Computed values

Calculations on Mg2SnSiN4 (I-4) with SCAN yield an effective mass of electrons of 0.26 m0.
With r2SCAN+D3(BJ), we obtain for Sb₃GaSe₂S₂Te₂ (Cm) an effective mass of electrons of 0.36 m0.
Calculations on 4H-PbI2 (P63mc) with GLLB-SC yield an effective mass of electrons of 0.39 m0.
With DFT (PBE), we obtain for MgCdZnO3 (P3m1) an effective mass of electrons of 0.17 m0.
With r2SCAN+D4, we obtain for CuAg₃Br₄ (P4̄3m) an effective mass of electrons of 0.21 m0.
Calculations on GaAl₃Sb₃As (Pm) with DFT (PBEsol) yield an effective mass of electrons of 0.16 m0.
With PBE+D3(BJ), we obtain for CdI₂ (R3m) an effective mass of electrons of 0.78 m0.
Calculations on CdMgZn₃O₅ (Cm) with DFT (PBE) yield an effective mass of electrons of 0.16 m0.
With DFT (PBE), we obtain for Ga₂Al₃AsSb₄ (Imm2) (remark: doubtful) an effective mass of electrons of 0.15 m0.
Calculations on KLaTi2O6 (Fm-3m) with DFT (PBE) yield an effective mass of electrons of 0.58 m0.
With revPBE, we obtain for HfZr₂Si₃O₁₂ (P2) an effective mass of electrons of 1.58 m0.
With BLYP+D3, we obtain for a two-dimensional structure of ZnPS₃ (C2/m) (3 layers) an effective mass of electrons of 0.25 m0.
With DFT (PBE), we obtain for NbVO5 (Pmc21) an effective mass of electrons of 1.18 m0.
With rev-vdW-DF2, we obtain for BiSbSeS₂ (R3m) an effective mass of electrons of 0.20 m0.
Calculations on Ge3C5 (P-43m) with DFT (PBEsol) yield an effective mass of electrons of 0.34 m0.
With DFT (r2SCAN), we obtain for WMoO6 (Pm) (remark: doubtful) an effective mass of electrons of 0.72 m0.
Calculations on rhombohedral SbI₃ with GLLB-SC yield an effective mass of electrons of 0.54 m0.
With DFT (r2SCAN), we obtain for ScSnGeSbSe2S3 (P3m1) an effective mass of electrons of 0.67 m0.
With PBE+D3(BJ), we obtain for a two-dimensional structure of ScSbSe₂Te (R3m) (1 layer) an effective mass of electrons of 0.12 m0.
Calculations on a sheet of Sb4Se3Te3 (C2/m) (2 layers) with PBE+D3(BJ) yield an effective mass of electrons of 0.10 m0.
Calculations on Sn₂Ge₆TeSSe₆ (Cm) with optB86b-vdW yield an effective mass of electrons of 0.29 m0.
Calculations on MgSnPbBr₆ (P312) with DFT (LDA) yield an effective mass of electrons of 0.33 m0.
Calculations on ordered In₀.₅Ga₀.₅N (Cm) with PBE+D3(BJ) yield an effective mass of electrons of 0.06 m0.
Calculations on CsKAgInCl₆ (F4̄3m) with DFT (LDA) yield an effective mass of electrons of 0.24 m0.